crystal	space group	case	functional	remark	surface energy [J/m²]
Ca2TlIn	Fm-3m	(111) surface	r2SCAN meta-GGA	-	0.73
(110) Ge2NdNi surface	Cmcm	no spin	r2SCAN meta-GGA	-	1.22
spinel calcium indium sulfide(100)	-	-	r2SCAN meta-GGA	-	0.41
NdLuSc2O6	Pmn21	(010) surface	r2SCAN meta-GGA	-	1.39
Cs2RbAg	P21/m	(101) surface	r2SCAN meta-GGA	-	0.07
O$_{44}$Sn$_{23}$(30-1)	P2/m	-	r2SCAN meta-GGA	-	1.15
HgGa2Se2	P-6m2	(0001) surface	r2SCAN+rVV10	-	0.16
Al$_{5}$CN$_{4}$(10-11)	R3m	-	r2SCAN meta-GGA	-	2.01
SnGe	R-3m	(10-17) surface	r2SCAN meta-GGA	-	0.85
tantalum disilicide(211)	I4/mmm	-	DFT (PBEsol)	-	2.50
ScPb3	Pm-3m	(110) surface	r2SCAN meta-GGA	-	0.35
Al$_{2}$HgTe$_{4}$(110)	Pc	-	r2SCAN+rVV10	-	0.45
Al$_{2}$FeSi(101)	P4$_{2}$/mnm	-	r2SCAN meta-GGA	-	1.48
AlLiMg$_{2}$S$_{4}$(102)	I-4	-	r2SCAN meta-GGA	-	0.70
GaLiSb$_{2}$(001)	Pca2$_{1}$	-	r2SCAN+rVV10	-	0.34
Cl$_{2}$F$_{3}$LiMoO(011)	C2/m	-	r2SCAN+rVV10	-	0.14
LaRu2As2	I4/mmm	(001) surface	r2SCAN meta-GGA	-	0.83
Al$_{2}$Ga$_{2}$Ge$_{3}$Os$_{4}$(110)	P-4c2	-	r2SCAN meta-GGA	may be polar	2.13
Au$_{2}$Bi$_{3}$(10-12)	P6$_{3}$/mmc	-	r2SCAN+rVV10	-	0.68
PtSbSe(100)	P2$_{1}$3	-	r2SCAN+rVV10	-	0.62
BCuPt$_{3}$S$_{5}$(010)	P222$_{1}$	-	r2SCAN meta-GGA	-	0.69
HgIn$_{5}$LuZr(001)	P4/mmm	-	r2SCAN meta-GGA	-	0.79
As$_{38}$B$_{38}$GeSi(10-10)	P3	-	r2SCAN meta-GGA	-	1.80
BaClF$_{3}$Zn(010)	Cmc2$_{1}$	-	r2SCAN meta-GGA	-	0.32